an adlayer of atomic N on Ni-terminated δ-Ni2Si(100) (axes b < a < c), 1.05 nm² cell / r²SCAN+rVV10//rev-vdW-DF2 (remark: not checked against measurements; the surface itself rearranges; may be far too high, as forms that rebuild the surface were set aside) / mean formation energy per adsorbate (7.6 per nm², against N2(g)): 0.28 eV / mean formation energy per adsorbate (9.6 per nm², against N2(g)): 0.35 eV
(110) facet of RhAl, Al/Rh-terminated, with adsorbed CH₃CH(CH₂)CH₃, cell cross-section 1.01 nm^2 / RPBE//rev-vdW-DF2 (remark: not checked against measurements; a forced packing, past saturation) / mean formation energy per adsorbate (6.9 per nm², against CH4(g) and H2(g)): 5.79 eV
CH(ads) on Ir(111), cell cross-section 1.03 nm^2 / RPBE//rev-vdW-DF2 / mean formation energy per adsorbate (1.0 per nm², against CH4(g) and H2(g)): 0.82 eV / mean formation energy per adsorbate (3.9 per nm², against CH4(g) and H2(g)): 0.92 eV / mean formation energy per adsorbate (5.8 per nm², against CH4(g) and H2(g)): 1.00 eV / mean formation energy per adsorbate (7.8 per nm², against CH4(g) and H2(g)): 1.08 eV / mean formation energy per adsorbate (9.7 per nm², against CH4(g) and H2(g)): 1.18 eV / mean formation energy per adsorbate (11.6 per nm², against CH4(g) and H2(g)): 1.31 eV
BH(ads) on Ni(111), cell cross-section 0.85 nm^2 / r²SCAN+rVV10//rev-vdW-DF2 (remark: not checked against measurements) / mean formation energy per adsorbate (1.2 per nm², against BH3(g) and H2(g)): -1.39 eV / mean formation energy per adsorbate (4.7 per nm², against BH3(g) and H2(g)): -1.52 eV / mean formation energy per adsorbate (7.1 per nm², against BH3(g) and H2(g)): -1.54 eV / mean formation energy per adsorbate (9.4 per nm², against BH3(g) and H2(g)): -1.57 eV / mean formation energy per adsorbate (11.8 per nm², against BH3(g) and H2(g)): -1.55 eV / mean formation energy per adsorbate (14.2 per nm², against BH3(g) and H2(g)): -1.49 eV
an adlayer of acac on Ru(0001), 1.02 nm² cell, acac: acetylacetonate / RPBE//rev-vdW-DF2 (remark: not checked against measurements) / mean formation energy per adsorbate (1.0 per nm², against CH4(g), H2O(g) and H2(g)): 6.27 eV / mean formation energy per adsorbate (2.0 per nm², against CH4(g), H2O(g) and H2(g)): 6.55 eV / mean formation energy per adsorbate (2.9 per nm², against CH4(g), H2O(g) and H2(g)): 6.65 eV / mean formation energy per adsorbate (3.9 per nm², against CH4(g), H2O(g) and H2(g)): 7.16 eV / mean formation energy per adsorbate (4.9 per nm², against CH4(g), H2O(g) and H2(g)): 7.29 eV
CH₃CH(CH₃)O(ads) layer on TiSi(210) (Si-term., b < c < a), cell cross-section 0.97 nm^2 / r²SCAN+rVV10//rev-vdW-DF2 (remark: not checked against measurements; the surface itself rearranges; at best metastable in rev-vdW-DF2; a forced packing, past saturation) / mean formation energy per adsorbate (7.2 per nm², against CH4(g), H2O(g) and H2(g)): 2.28 eV
an adlayer of (CH3)3CN on Si-terminated tetragonal WSi2(112), 1.66 nm² cell / r²SCAN+rVV10//rev-vdW-DF2 (remark: not checked against measurements; the surface itself rearranges) / mean formation energy per adsorbate (3.6 per nm², against CH4(g), NH3(g) and H2(g)): 2.55 eV
P-covered tetragonal MoSi₂(112) surface with Si termination (atomic P adlayer), cell cross-section 1.24 nm^2 / rev-vdW-DF2 (remark: not checked against measurements; the surface itself rearranges; at best metastable in rev-vdW-DF2; may be far too high, as forms that rebuild the surface were set aside) / mean formation energy per adsorbate (16.9 per nm², against PH3(g) and H2(g)): -0.21 eV
overlayer of CH₃O on Si-terminated C49-TiSi₂(021) (a < c < b setting), cell cross-section 1.36 nm^2 / r²SCAN+rVV10//rev-vdW-DF2 (remark: not checked against measurements; the surface itself rearranges) / mean formation energy per adsorbate (8.8 per nm², against CH4(g), H2O(g) and H2(g)): 0.09 eV / mean formation energy per adsorbate (9.6 per nm², against CH4(g), H2O(g) and H2(g)): 0.15 eV
atomic Mo adlayer on molybdenum (321), cell cross-section 1.11 nm^2 / rev-vdW-DF2 (remark: not checked against measurements) / mean formation energy per adsorbate (0.9 per nm², against Mo(s)): 0.53 eV / mean formation energy per adsorbate (5.4 per nm², against Mo(s)): -0.02 eV / mean formation energy per adsorbate (10.8 per nm², against Mo(s)): 0.00 eV / mean formation energy per adsorbate (16.2 per nm², against Mo(s)): 0.00 eV
atomic chlorine overlayer on ZrSi₂(021) (Si termination, c < a < b), cell cross-section 0.92 nm^2 / r²SCAN+rVV10//rev-vdW-DF2 (remark: not checked against measurements; the surface itself rearranges) / mean formation energy per adsorbate (8.7 per nm², against Cl2(g)): -2.24 eV
adlayer of Me-amd on Ru/Si-terminated CsCl-type RuSi(110), 1.7 nm² cell, Me-amd: N,N'-dimethylacetamidinate / r²SCAN+rVV10//rev-vdW-DF2 (remark: not checked against measurements; a forced packing, past saturation) / mean formation energy per adsorbate (4.1 per nm², against CH4(g), NH3(g) and H2(g)): 4.44 eV / mean formation energy per adsorbate (4.7 per nm², against CH4(g), NH3(g) and H2(g)): 5.19 eV